Calculated properties

We ran r2SCAN with the coupling to phonons on PdAl2 (Fm-3m) and found that its r2SCAN electronic specific heat coefficient γ, including any spin-orbit correction is 3.68 mJ/(mol K²).
We ran Eliashberg theory (on r2SCAN's linear response, with PBEsol's spin-orbit correction) on Sc2ReSi2 (P4/mbm) and found that its r2SCAN electronic specific heat coefficient γ, including any spin-orbit correction is 6.51 mJ/(mol K²), its Tc (anisotropic Eliashberg, r2SCAN, any SOC correction included) is 0.5 K, its electron-phonon coupling strength is 0.41, its Tc (isotropic Migdal–Eliashberg) is 0.4 K, its clean-limit λL (r2SCAN, SOC-corrected where applicable) is 74 nm and its ξ_clean (r²SCAN, incl. spin-orbit coupling correction, if any) is 1006 nm.
We ran r2SCAN with the coupling to phonons on V5B6 (Cmmm) and found that its r2SCAN electronic specific heat coefficient γ, including any spin-orbit correction is 10.87 mJ/(mol K²).
When Ag3MgY4 (Pmmm, orthorhombic) is calculated with r2SCAN with the coupling to phonons, the r2SCAN electronic specific heat coefficient γ, including any spin-orbit correction is 23.35 mJ/(mol K²).
We ran r2SCAN with the coupling to phonons on Ni3Sn-type InTi3 and found that its r2SCAN electronic specific heat coefficient γ, including any spin-orbit correction is 7.98 mJ/(mol K²).
We ran r2SCAN with the coupling to phonons on MoDyC2 (Pnma, orthorhombic) and found that its r2SCAN electronic specific heat coefficient γ, including any spin-orbit correction is 4.53 mJ/(mol K²).
When EuGe2-type calcium disilicide is calculated with r2SCAN with the coupling to phonons, the r2SCAN electronic specific heat coefficient γ, including any spin-orbit correction is 1.34 mJ/(mol K²).
When Zr3ScO (Pm-3m, cubic) is calculated with r2SCAN with the coupling to phonons, the r2SCAN electronic specific heat coefficient γ, including any spin-orbit correction is 21.95 mJ/(mol K²).